First-principles data

* isolated neutral Mg–Ir atom pair, lowest of the calculated electronic states: scalar-relativistic r2SCAN highest occupied orbital energy (0.25 Å apart) -4.17 eV, highest occupied orbital energy (0.3 Å apart) -2.78 eV, highest occupied orbital energy (0.35 Å apart) -3.04 eV, highest occupied orbital energy (0.4 Å apart) -3.19 eV, highest occupied orbital energy (0.45 Å apart) -4.90 eV, highest occupied orbital energy (0.5 Å apart) -5.19 eV
* cubic Al-Sc compound Al3Sc (Pm-3m, #221), freestanding 1.89-nm-thick (111)-oriented thin film, slab of 8 atomic layers, ordered O adlayer (3.5 atoms/nm²) on the top surface: RPBE on rescaled r2SCAN geometries (remark: this method missed its lab check on elements' work functions) work function (mean of the top and bottom faces) 4.16 eV
* gas-phase reaction Hf(MeCp)(OiPr)3 → Hf(MeCp)H(OiPr)2 + Me2CO: ωB97M(2)//PBE0-D3(BJ) (remark: not checked against measurements; the saddle lies below the separated products) activation enthalpy at 298 K (one step) 191.1 kJ/mol
* gaseous Mg(tBu)Cl, name: (tert-butyl)chloromagnesium: binary-encounter-Bethe (BEB) theory on Hartree-Fock orbitals with an ωB97M-V threshold (remark: not checked against measurements) electron-impact ionization rate coefficient (Maxwellian electrons, kT = 2 eV) 5.4e-16 m³/s, electron-impact ionization rate coefficient (Maxwellian electrons, kT = 3 eV) 3.9e-15 m³/s, electron-impact ionization rate coefficient (Maxwellian electrons, kT = 5 eV) 2.4e-14 m³/s, electron-impact ionization rate coefficient (Maxwellian electrons, kT = 10 eV) 1.2e-13 m³/s
* wurtzite CoO(0001) with 5.7 bridging OH per nm² (a model of cobalt's native oxide), reaction O-H* + HfCl4 → O-HfCl3* + HCl, 1.40 nm² cell, gas at 10 Pa: transition-state theory on optB88-vdW//r2SCAN+rVV10 (remark: r2SCAN+rVV10 missed its lab check on sticking probabilities; other bonds change too; the products lie above the transition state; the saddle covers only an earlier part of the step; the saddle covers only part of the step; this method nearly closes the oxide's gap; with estimated vibrations) log10 of the reaction probability per collision (250 °C) 0.0
* fluorinated wz-ZnO(10-10), 11.9 F nm⁻², reaction Zn* + 2 F* + PEt3(g) → Zn vacancy + ZnF2(PEt3)(g) at a top Zn atom (originally bonded to 4 F and 1 O), 1.34 nm² surface cell: RPBE//r2SCAN+rVV10 (remark: not checked against measurements; the surface is metastable, as it has a lower form) overall reaction energy per atom removed 0.58 eV
* a-In–Ga–Zn–O with cation ratio In:Ga:Zn = 1:2:1, Ga atom (bonded to 4 O; 3.95 Å from the defect) at interstitial H (charge -1; as a hydroxyl; nearest metals In at 2.6 Å, Ga at 2.6 Å, In at 2.6 Å, Ga at 2.9 Å and Ga at 3.3 Å): HSE06 on r2SCAN geometries (remark: such values missed their lab check; a learned potential made the glass; metals trap two of the electrons, and in HSE06 such forms are almost never as stable as charge +1; includes a lasting rearrangement of the glass) quadrupole coupling C_Q of ⁷¹Ga 14.6 MHz
* monoclinic P21/c polymorph of HfO2 doped with aluminum (6.25% of metal sites, each cation plane normal to the polar phase's b axis filled before the adjacent one is started) and compensated by oxygen vacancies (1.56% of oxygen sites), no applied stress or strain, modeled with a Hf30Al2O63 cell: DFT (PBEsol) (remark: not checked against measurements) energy relative to the polar Pca21 phase -57.7 meV per formula unit